RbSbF4 (Ama2) / a switching path (energies and Berry phases in r2SCAN) / ideal polarisation reversal field 28.1 MV/cm